Computed values

Within r²SCAN, Rh at the Σ13 (510)[001] symmetric tilt grain boundary in bcc Mo (site of lowest segregation energy, one solute atom per 0.76 nm²) is found to have a r_min(Rh–Mo) measured from the solute of 2.53 angstrom, a Bader charge of the Rh solute of -1.01 e and a Voronoi volume VV of solute Rh of 15.7 Å³.